Task: estimate the r2SCAN molecular dynamics result for a recoiling Mg atom in MgO [Fm-3m] (bonded to 6 O, 184-atom cell at 0 K, kicked about 3° off [211], 37° from pointing at a bonded neighbour, on a line that passes 1.1 Å from the O atom 3.5 Å ahead, one trajectory after a recoil of 56.3 eV).
Answer: potential energy over the perfect crystal's (at 3.19 fs) 3.19 eV, potential energy over the perfect crystal's (at 4.81 fs) 7.48 eV, potential energy over the perfect crystal's (at 7.05 fs) 12.42 eV, potential energy over the perfect crystal's (at 10.08 fs) 14.71 eV, potential energy over the perfect crystal's (at 15.51 fs) 29.49 eV and potential energy over the perfect crystal's (at 22.87 fs) 24.40 eV

Task: estimate the HSE06 on r2SCAN geometries result for the nitrogen recoil atom in AlN [No. 186] (wurtzite phase, 74 eV PKA bonded to 4 Al, 192 atoms, T = 0 K, launched ~3° off [0001] and 69° off the vector to a bonded neighbor, aimed to miss the Al atom 3.1 Å ahead by 0.2 Å, one MD run) (remark: not checked against measurements).
Answer: potential energy over the perfect crystal's (at the trajectory's highest frame) 53.76 eV

Q: What does RPBE on r2SCAN geometries give for a recoiling O atom in Al2O3 (corundum structure, bonded to 4 Al, 190-atom cell at 0 K, kicked about 3° off [-1010], 48° from pointing at a bonded neighbour, on a line that passes 0.1 Å from the O atom 2.5 Å ahead, one trajectory after a recoil of 22.6 eV) (remark: not checked against measurements)?
A: The potential energy over the perfect crystal's (at the trajectory's highest frame) is 16.98 eV.

Q: What does HSE06 on r2SCAN geometries give for the nitrogen recoil atom in Si3N4 (β-Si3N4, 182-atom supercell, T = 0 K, single 56.3 eV recoil event, site not on a 3-fold axis, coordinated by 3 Si, initial velocity along [-0.03 -0.1 0.13 1], 60° from the vector to a bonded atom, Si lying 3.4 Å along and 0.3 Å off the recoil line) (remark: not checked against measurements)?
A: The potential energy over the perfect crystal's (at the trajectory's highest frame) is 42.22 eV.